r²SCAN run on trigonal InPd4Ba2Ge (space group P-3m1) finished: quadrupole coupling size (In) = 308 MHz, highest NQR line (In) = 51.3 MHz, field gradient Vzz (Ge) = 8.04 ×10²¹ V/m², field gradient's asymmetry (Ge) = 0.00, quadrupole coupling size (Ge) = 38.1 MHz, highest NQR line (Ge) = 6.35 MHz
r²SCAN run on tetragonal Pd4CaGe2 (space group P42/mnm) finished: quadrupole coupling size (Pd) = 74.2 MHz, highest NQR line (Pd) = 22.2 MHz, field gradient Vzz (Ge) = 4.02 ×10²¹ V/m², field gradient's asymmetry (Ge) = 0.18, quadrupole coupling size (Ge) = 19.1 MHz, highest NQR line (Ge) = 3.17 MHz
r²SCAN run on orthorhombic CuScGe (space group Pnma) finished: quadrupole coupling size (Cu) = 6.26 MHz, highest NQR line (Cu) = 3.25 MHz, field gradient Vzz (Ge) = 7.03 ×10²¹ V/m², field gradient's asymmetry (Ge) = 0.27, quadrupole coupling size (Ge) = 33.3 MHz, highest NQR line (Ge) = 5.52 MHz
r²SCAN run on tetragonal WNbLiO6 (space group P-421m) finished: quadrupole coupling size (Nb) = 23.6 MHz, highest NQR line (Nb) = 3.80 MHz, field gradient Vzz (W) = 7.49 ×10²¹ V/m², field gradient's asymmetry (W) = 0.57
r2SCAN+rVV10 run on trigonal UPaSrS6 (space group P-31c) finished: quadrupole coupling size (S) = 0.840 MHz, highest NQR line (S) = 0.471 MHz
r²SCAN run on hexagonal LuBaSi4N7 (space group P63mc) finished: quadrupole coupling size (Lu) = 204 MHz, highest NQR line (Lu) = 43.7 MHz
r²SCAN run on monoclinic LiVO8I2 (space group P21/c) finished: quadrupole coupling size (V) = 5.96 MHz, highest NQR line (V) = 1.26 MHz
r²SCAN run on tetragonal Al2TiSc (space group P4/mmm) finished: quadrupole coupling size (Ti) = 14.8 MHz, highest NQR line (Ti) = 3.18 MHz, field gradient Vzz (Al) = -2.34 ×10²¹ V/m², field gradient's asymmetry (Al) = 0.00, quadrupole coupling size (Al) = 8.31 MHz, highest NQR line (Al) = 2.49 MHz
r2SCAN+rVV10 run on KAgThCl6 (space group P-31c) finished: quadrupole coupling size (Cl) = 6.88 MHz, highest NQR line (Cl) = 3.45 MHz
r2SCAN+U run on MgMn2F6 (space group P42/mnm) finished: quadrupole coupling size (Mn) = 20.8 MHz, highest NQR line (Mn) = 6.23 MHz
r²SCAN run on orthorhombic NiMgB4 (space group Pbam) finished: quadrupole coupling size (Ni) = 19.1 MHz, highest NQR line (Ni) = 9.99 MHz
r2SCAN+U run on Cs2KMo3F12 (space group R-3m) finished: quadrupole coupling size (K) = 4.42 MHz, highest NQR line (K) = 2.21 MHz, field gradient Vzz (Mo) = -11.5 ×10²¹ V/m², field gradient's asymmetry (Mo) = 0.26, quadrupole coupling size (Mo) = 6.10 MHz, highest NQR line (Mo) = 1.81 MHz
r²SCAN run on hexagonal scandium trialuminide (ScAl3) (space group P63/mmc) finished: quadrupole coupling size (Al) = 2.42 MHz, highest NQR line (Al) = 0.724 MHz
r²SCAN run on NaGaF4 (space group Pbcn) finished: quadrupole coupling size (Ga) = 39.1 MHz, highest NQR line (Ga) = 19.5 MHz
r2SCAN+rVV10 run on orthorhombic SrKPS4 (space group Pnma) finished: quadrupole coupling size (Sr) = 25.6 MHz, highest NQR line (Sr) = 4.15 MHz, field gradient Vzz (P) = 0.94 ×10²¹ V/m², field gradient's asymmetry (P) = 0.43
r²SCAN run on tetragonal Ni4SrSi6 (space group I-42m) finished: quadrupole coupling size (Ni) = 6.45 MHz, highest NQR line (Ni) = 3.68 MHz